First-principles data

formula; space group; case; functional; remark; result
Al1 In1 N8 Sc6; Pmmm, No. 47; under uniaxial strain of -0.75% in the [100] direction; PBE; -; "largest Al–ligand distance in the first coordination shell 2.190 angstrom; ⟨ε_⊥⟩ 0.159 %"
ordered AlP0.5As0.5; Cm, No. 8; under uniaxial strain of -0.5% in the [100] direction; PBEsol; -; "largest Al–ligand distance in the first coordination shell 2.455 angstrom; ⟨ε_⊥⟩ 0.114 %"
Al2 Ga3 In1 N6; Cm, No. 8; under uniaxial strain of -1% in the [010] direction; PBEsol; -; "largest Al–ligand distance in the first coordination shell 1.937 angstrom; ⟨ε_⊥⟩ 0.247 %"
theta-Al2O3; C2/m, No. 12; (001) biaxial strain, ε = -1.5%; PBEsol; -; "largest Al–ligand distance in the first coordination shell 1.975 angstrom; out-of-plane strain ε_⊥ for the (001) orientation 0.904 %"
In3Ga2AlSb6; Cm; +0.75% biaxial strain in the (001) plane; PBEsol; -; "largest Al–ligand distance in the first coordination shell 2.721 angstrom; out-of-plane strain ε_⊥ for the (001) orientation -0.462 %"
Al2 Ni1 Ti1; Pmc2_1, No. 26; (100) biaxial strain, ε = +2%; PBEsol; doubtful; largest Al–ligand distance in the first coordination shell 2.999 angstrom
Al1 Ga2 P3; C222, No. 21; (010) biaxial strain, ε = +3%; PBE; -; "largest Al–ligand distance in the first coordination shell 2.406 angstrom; out-of-plane strain ε_⊥ for the (010) orientation -2.692 %"
ordered Sc0.5Al0.5N; Cm, No. 8; (010) biaxial strain, ε = -0.5%; r²SCAN; -; largest Al–ligand distance in the first coordination shell 1.957 angstrom
Al1 B7 N6 P2; Cm, No. 8; under 1.5 GPa; PBE+D3(BJ); -; "largest Al–ligand distance in the first coordination shell 1.746 angstrom; volume change -4.329 %"
ordered Ga0.75Al0.25N; Amm2, No. 38; under uniaxial strain of +1% in the [010] direction; PBEsol; -; "largest Al–ligand distance in the first coordination shell 1.907 angstrom; ⟨ε_⊥⟩ -0.258 %"
Sc2Mo4Al3C3; Cmcm; -0.8% biaxial strain in the (001) plane; PBE; -; "largest Al–ligand distance in the first coordination shell 2.809 angstrom; out-of-plane strain ε_⊥ for the (001) orientation 0.567 %"
Al3 As1 Ga3 P5; Pmm2, No. 25; under uniaxial strain of +1% in the [100] direction; PBE; -; "largest Al–ligand distance in the first coordination shell 2.464 angstrom; ⟨ε_⊥⟩ -0.236 %"
Al6 Cu2 Ir1; P2/m, No. 10; under 12 GPa; r²SCAN; -; "largest Al–ligand distance in the first coordination shell 2.899 angstrom; volume change -8.234 %"
Al2 N4 Nb1 O2 Ta1; P1, No. 1; (001) biaxial strain, ε = -1%; PBE; -; "largest Al–ligand distance in the first coordination shell 1.905 angstrom; out-of-plane strain ε_⊥ for the (001) orientation 0.993 %"
Al2 Br1 Cl1 Se2; Pmm2, No. 25; (001) biaxial strain, ε = -1.2%; PBE+D3(BJ); -; "largest Al–ligand distance in the first coordination shell 2.566 angstrom; out-of-plane strain ε_⊥ for the (001) orientation 0.894 %"
CuAlSe2; Amm2; -1% biaxial strain in the (001) plane; rev-vdW-DF2; -; "largest Al–ligand distance in the first coordination shell 2.600 angstrom; out-of-plane strain ε_⊥ for the (001) orientation 0.409 %"
Al1 As2 In2 Sb1; Imm2, No. 44; under uniaxial strain of +1.2% in the [001] direction; r²SCAN; -; "largest Al–ligand distance in the first coordination shell 2.658 angstrom; ⟨ε_⊥⟩ -0.399 %"
Ga5AlN6; Cm; +2.4% biaxial strain in the (010) plane; PBEsol; -; "largest Al–ligand distance in the first coordination shell 1.930 angstrom; out-of-plane strain ε_⊥ for the (010) orientation -1.180 %"
Al1 B2 N3; Cmc2_1, No. 36; under 16 GPa; r²SCAN; -; "largest Al–ligand distance in the first coordination shell 1.835 angstrom; volume change -4.867 %"
β-Ca3Al2N4; -; under uniaxial strain of -2% in the [001] direction; PBE; -; "largest Al–ligand distance in the first coordination shell 1.986 angstrom; ⟨ε_⊥⟩ 0.516 %"
TiAl2; Cmmm; +1% uniaxial strain along [010]; PBE; -; "largest Al–ligand distance in the first coordination shell 2.916 angstrom; ⟨ε_⊥⟩ -0.220 %"
Al1 Ga1 In2 N4; Cm, No. 8; under uniaxial strain of -0.75% in the [100] direction; PBEsol; -; "largest Al–ligand distance in the first coordination shell 1.978 angstrom; ⟨ε_⊥⟩ 0.194 %"
Al1 In4 N8 Y3; C222, No. 21; under uniaxial strain of +3% in the [100] direction; PBEsol; -; "largest Al–ligand distance in the first coordination shell 2.294 angstrom; ⟨ε_⊥⟩ -0.668 %"
Al11 Ni1 Ta4; C222, No. 21; (001) biaxial strain, ε = -1%; LDA; -; "largest Al–ligand distance in the first coordination shell 2.867 angstrom; out-of-plane strain ε_⊥ for the (001) orientation 0.337 %"
Cu3In2AlO6; C2/m; +1% biaxial strain in the (001) plane; PBEsol; -; "largest Al–ligand distance in the first coordination shell 2.019 angstrom; out-of-plane strain ε_⊥ for the (001) orientation -0.951 %"
Al3 La2 O9 Y1; Cmmm, No. 65; (001) biaxial strain, ε = +2.4%; PBEsol; -; "largest Al–ligand distance in the first coordination shell 1.933 angstrom; out-of-plane strain ε_⊥ for the (001) orientation -1.564 %"
Al1 B1 N2; Pmc2_1, No. 26; -; PBEsol; -; largest Al–ligand distance in the first coordination shell 1.891 angstrom
Al1 As1 In2 Sb2; F222, No. 22; (001) biaxial strain, ε = -3%; PBEsol; -; "largest Al–ligand distance in the first coordination shell 2.986 angstrom; out-of-plane strain ε_⊥ for the (001) orientation 2.414 %"
Al2In2BiAs2Sb; Pmm2; -; PBE; -; largest Al–ligand distance in the first coordination shell 2.740 angstrom
Al1 Ga3 N2 Sb2; Cm, No. 8; under 4.5 GPa; PBEsol; -; "largest Al–ligand distance in the first coordination shell 1.917 angstrom; volume change -8.293 %"
Al1 Mo2 W1; Ama2, No. 40; under uniaxial strain of -1.2% in the [001] direction; r²SCAN; -; "largest Al–ligand distance in the first coordination shell 2.787 angstrom; ⟨ε_⊥⟩ 0.352 %"
In3AlP3As; Amm2; -; PBE; -; largest Al–ligand distance in the first coordination shell 2.720 angstrom